Simulation summary

## Li2PbSnS2Se2 [P2, No. 3], +1.5% biaxial strain parallel to (001)
GGA-PBEsol results
strain energy E_s: 1.715 meV/atom
average in-plane normal stress (+ tensile, − compressive): 0.876 GPa

## NaAg3HfTe4 [P-43m, No. 215]
HSE results
theoretical minimum vertical band gap: 2.995 eV
directionally averaged hole effective mass (harmonic mean): 0.514 m_0

## In6GaN7 [R3, No. 146], -2.4% [1-100] uniaxial strain
GFN1-xTB (tight binding) results
strain energy E_s: 2.756 meV/atom
uniaxial normal stress (compression negative): -2.205 GPa

## Mg4PdZn2 [R-3m, No. 166]
HSE results
average DOS within approximately ±0.2 eV of the Fermi level: 0.269 states/eV per atom
arithmetic mean of the Voigt and Reuss shear moduli: 18.49 GPa
E_Hill: 49.54 GPa
elastic stiffness constant C11: 97.10 GPa
elastic stiffness constant C12: 47.34 GPa
elastic stiffness constant C13: 21.13 GPa

## rock salt TaC [Fm-3m, No. 225], +1.6% biaxial strain parallel to (001)
rSCAN results
remark: doubtful
strain energy E_s: 14.64 meV/atom

## Sr2CaMgCl8 [Cmmm], +1% biaxial strain in the (100) plane
MN12-SX results
theoretical bandgap: 5.78 eV

## Zn2Hg4SSe5 [P3m1, No. 156]
MVS results
directionally averaged hole effective mass (harmonic mean): 0.308 m_0

## AgC2N3 [Pnma, No. 62], -2.4% biaxial strain parallel to (100)
HSE results
theoretical minimum vertical band gap: 5.000 eV

## Co3Pt2Fe3 [R-3m, No. 166]
EAM (force field) results
arithmetic mean of the Voigt and Reuss shear moduli: 83.01 GPa
E_Hill: 224.1 GPa
elastic stiffness constant C11: 395.1 GPa
elastic stiffness constant C12: 190.8 GPa
elastic stiffness constant C13: 159.5 GPa
elastic stiffness constant C33: 424.4 GPa

## BeZn4S3Se2 [R3m, No. 160]
HLE17 results
directionally averaged hole effective mass (harmonic mean): 0.520 m_0

## HfZrTiSe6 [Cm, No. 8], +2% [100] uniaxial strain
HSE06+D3 results
d_max from Zr to its first coordination shell: 2.713 angstrom
mean lateral strain ε_lat: -0.335 %

## SrTaO3 [I4/mcm, No. 140], +0.5% [110] uniaxial strain
SevenNet-l3i5 (machine-learned potential) results
atomic volume: 13.4 Å³/atom

## ZrV2WN2 [P4mm]
PET-MAD-S 1.6 (machine-learned potential) results
atomic volume: 11.9 Å³/atom

## KAlTe2 [Cccm, No. 66]
PBEsol+D3 results
remark: doubtful: it includes the strain energy of another functional's geometry
ΔE_f: -0.71 eV per atom

## In5Sn3 [P4/mmm]
GGA-PBEsol results
ΔE_f: -0.01 eV per atom

## Ta2IrNi8 [C2/m, No. 12], +1.5% biaxial strain parallel to (001)
r²SCAN results
lattice parameter a: 13.42 angstrom
lattice parameter b: 3.691 angstrom
c: 5.568 angstrom
mass density: 12.67 g/cm^3
average nearest-neighbor distance: 2.485 angstrom
minimum distance from Ni to its nearest neighbors: 2.444 angstrom

## Pb2ZnS2Se [Cmc21], -1% biaxial strain in the (001) plane
GW (G₀W₀@r²SCAN) results
theoretical minimum vertical band gap: 2.130 eV

## C9H5N [P-1, No. 2]
vdW-DF-cx results
directionally averaged hole effective mass (harmonic mean): 3.453 m_0

## CoCu [P-3m1, No. 164]
GGA-PBEsol results
incompressibility: 198 GPa

## Ga2Al2B3Sb7 [R3m]
r²SCAN results
atomic volume: 24.4 Å³/atom

## C18H8N4O2 [C2/m, No. 12], pressure: 1.5 GPa
r²SCAN results
remark: doubtful
m_e*: 1.31 m_0

## Pd5AuIn3 [P63/mcm, No. 193], pressure: 2.5 GPa
r²SCAN results
average DOS within approximately ±0.4 eV of the Fermi level: 0.339 states/eV per atom

## Y3Li4Ge4 [Immm, No. 71]
PET-OMat-S (machine-learned potential) results
atomic volume: 18.9 Å³/atom

## Si4CGe3 [P3m1, No. 156]
DFT-LDA results
remark: doubtful: it includes the strain energy of another functional's geometry
ΔE_f: 0.29 eV per atom